Simulation summary

We ran DFT (r2SCAN) on the (0001) surface of RhPd2 (P-3m1) (13.5 Å film) and found that its DOS near EF (about ±0.2 eV) is 2.004 states/eV per atom.